{"formula": "NbP2", "sg": "P6/mmm", "xc": "vdW-DF3-opt2", "electronic DOS in a window of about ±0.2 eV centered on the Fermi energy [states/eV per atom]": 0.673, "mean Fermi speed [10⁵ m/s]": 6.392}
{"formula": "Co₂LaMgP₂", "sg": "P3̄m1", "xc": "DFT-PBEsol", "electronic DOS in a window of about ±0.2 eV centered on the Fermi energy [states/eV per atom]": 0.590, "Voigt–Reuss–Hill shear modulus [GPa]": 76.03, "Young's modulus (Voigt–Reuss–Hill average) [GPa]": 190.7, "C11 [GPa]": 237.6, "C12 [GPa]": 80.86, "C13 [GPa]": 76.38}
{"formula": "CdCuSb2", "sg": "Amm2", "xc": "DFT-HSE06", "electronic DOS in a window of about ±0.2 eV centered on the Fermi energy [states/eV per atom]": 0.268, "mean Fermi speed [10⁵ m/s]": 11.88}
{"formula": "CaNaRb₂F₆", "sg": "Fm3̄m", "xc": "DFT-PBEsol", "remark": "doubtful: the average over energy may be far from the value at the Fermi level itself, and can even change the other way", "electronic DOS in a window of about ±0.2 eV centered on the Fermi energy [states/eV per atom]": 2.046}
{"formula": "NaCoF6", "sg": "R-3", "case": "on the lattice of NaIrF6", "xc": "DFT-r2SCAN", "electronic DOS in a window of about ±0.2 eV centered on the Fermi energy [states/eV per atom]": 0.654, "spin polarisation near the Fermi level [%]": -100}
{"formula": "MgSi₂", "sg": "R3̄m", "xc": "DFT-r2SCAN", "electronic DOS in a window of about ±0.2 eV centered on the Fermi energy [states/eV per atom]": 0.244, "mean Fermi speed [10⁵ m/s]": 7.672, "Voigt–Reuss–Hill shear modulus [GPa]": 41.55, "Young's modulus (Voigt–Reuss–Hill average) [GPa]": 104.2, "C11 [GPa]": 156.2, "C12 [GPa]": 44.42}
{"formula": "Cu₃Pt₂", "sg": "R3̄m", "case": "(0001) biaxial strain, ε∥ = +2.4%, ε⊥ = 0", "xc": "DFT-r2SCAN", "electronic DOS in a window of about ±0.2 eV centered on the Fermi energy [states/eV per atom]": 0.386, "elastic strain energy [meV per atom]": 21.26, "average of the two in-plane principal stresses (tension taken as positive) [GPa]": 9.915}
{"formula": "ScYSi", "sg": "P4/nmm", "xc": "DFT-HSE06", "electronic DOS in a window of about ±0.2 eV centered on the Fermi energy [states/eV per atom]": 0.482, "Voigt–Reuss–Hill shear modulus [GPa]": 61.32, "Young's modulus (Voigt–Reuss–Hill average) [GPa]": 147.1, "C11 [GPa]": 140.5, "C12 [GPa]": 57.36, "C13 [GPa]": 36.91}
{"formula": "Cu₂RuTi", "sg": "P4/mmm", "xc": "DFT (LDA)", "electronic DOS in a window of about ±0.2 eV centered on the Fermi energy [states/eV per atom]": 0.251, "mean Fermi speed [10⁵ m/s]": 3.176}
{"formula": "NiAs-type TiS", "case": "-1.2% uniaxial strain parallel to [11̄00]", "xc": "DFT-r2SCAN", "electronic DOS in a window of about ±0.2 eV centered on the Fermi energy [states/eV per atom]": 0.583, "mean Fermi speed [10⁵ m/s]": 2.732, "elastic strain energy [meV per atom]": 0.700, "longitudinal stress in uniaxial tension (+) or compression (−) [GPa]": -1.681}
{"formula": "Pt3Mg", "sg": "Cmmm", "xc": "DFT-r2SCAN", "electronic DOS in a window of about ±0.2 eV centered on the Fermi energy [states/eV per atom]": 0.674, "mean Fermi speed [10⁵ m/s]": 5.409, "direction-averaged ωp [eV]": 7.212, "direction-averaged ρλ [10⁻¹⁶ Ω m²]": 6.594}
{"formula": "HfLi2", "sg": "P6/mmm", "xc": "DFT-r2SCAN", "electronic DOS in a window of about ±0.2 eV centered on the Fermi energy [states/eV per atom]": 0.610, "mean Fermi speed [10⁵ m/s]": 3.940, "direction-averaged ωp [eV]": 4.028, "free-carrier plasma energy in the ab plane [eV]": 3.588, "ħω_p,c [eV]": 4.789, "direction-averaged ρλ [10⁻¹⁶ Ω m²]": 14.29}
{"formula": "In4LiI5", "sg": "R-3m", "case": "on the lattice of Ag4LiI5", "xc": "DFT-PBEsol", "electronic DOS in a window of about ±0.2 eV centered on the Fermi energy [states/eV per atom]": 0.062}
{"formula": "ZnHf₅", "sg": "P6̄2m", "xc": "DFT-r2SCAN", "electronic DOS in a window of about ±0.2 eV centered on the Fermi energy [states/eV per atom]": 0.661}
{"formula": "ordered Mg₀.₅Cd₀.₅Cu", "sg": "Fm3̄m", "xc": "HISS+SOC", "electronic DOS in a window of about ±0.2 eV centered on the Fermi energy [states/eV per atom]": 0.223, "mean Fermi speed [10⁵ m/s]": 15.38}
{"formula": "V2NbSb", "sg": "Ama2", "case": "on the lattice of Ti2NbSb", "xc": "DFT (LDA)", "electronic DOS in a window of about ±0.2 eV centered on the Fermi energy [states/eV per atom]": 0.791}